1. O2Si (Ibam), -1.2% uniaxial strain along [100]: r2SCAN+D4 direction-averaged optical dielectric constant 2.362, long-wavelength refractive index n∞ averaged over polarisation directions 1.537 [experiment: unstrained O2Si (quartz, P3121): refractive index 1.553 (at 589.3 nm, 293 K); unstrained O2Si (α-quartz, P3121): electronic permittivity 2.4]
2. Be4KLi2NaPSb3 (Cm): DFT-r2SCAN (remark: doubtful: this method may have relaxed the cell to another structure than the given one) direction-averaged optical dielectric constant 8.650
3. Br3Cl2IRb6 (C2): DFT-r2SCAN direction-averaged optical dielectric constant 2.403, long-wavelength refractive index n∞ averaged over polarisation directions 1.550
4. ZnHfS3 (R-3c): DFT-r2SCAN direction-averaged optical dielectric constant 8.143, long-wavelength refractive index n∞ averaged over polarisation directions 2.854
5. PoRb2 (I4/mmm): r2SCAN+D3(BJ)-ATM direction-averaged optical dielectric constant 3.505, long-wavelength refractive index n∞ averaged over polarisation directions 1.872
6. Ba2S3Se5Sr2Ti2 (P1): DFT-PBEsol direction-averaged optical dielectric constant 6.107, long-wavelength refractive index n∞ averaged over polarisation directions 2.471
7. triclinic CaGe2O5: DFT-PBEsol direction-averaged optical dielectric constant 3.899, long-wavelength refractive index n∞ averaged over polarisation directions 1.975
8. CdGaInSe2Te2 (C2): SOGGA11 direction-averaged optical dielectric constant 6.917, long-wavelength refractive index n∞ averaged over polarisation directions 2.630
9. Th2N2Se (P-3m1): AK13 direction-averaged optical dielectric constant 7.128, long-wavelength refractive index n∞ averaged over polarisation directions 2.670
10. InN4Sc2Y (Cmmm): DFT-PBEsol (remark: doubtful) direction-averaged optical dielectric constant 10.34, long-wavelength refractive index n∞ averaged over polarisation directions 3.216
11. Al2As3Ga (C222): DFT-PBEsol (remark: doubtful) direction-averaged optical dielectric constant 10.80, long-wavelength refractive index n∞ averaged over polarisation directions 3.287
12. AuCsF6 (R-3), -2% biaxial strain in the (10-10) plane: GAM direction-averaged optical dielectric constant 2.593, long-wavelength refractive index n∞ averaged over polarisation directions 1.610
13. pyrochlore Lu2O7Ti2 (Fd-3m), +0.5% uniaxial strain along [001]: DFT-r2SCAN direction-averaged optical dielectric constant 5.475, long-wavelength refractive index n∞ averaged over polarisation directions 2.340, optical anisotropy Δn (ne − no) 0.006
14. Cl2O2Pb2Sr (C2/m): DFT-r2SCAN direction-averaged optical dielectric constant 3.925, long-wavelength refractive index n∞ averaged over polarisation directions 1.981
15. BaHf2O6Sr (R3): DFT (LDA) direction-averaged optical dielectric constant 4.025, long-wavelength refractive index n∞ averaged over polarisation directions 2.006, optical anisotropy Δn (ne − no) -0.084
16. GaSSbSe3 (P1): DFT-PBEsol (remark: doubtful) direction-averaged optical dielectric constant 9.647, long-wavelength refractive index n∞ averaged over polarisation directions 3.106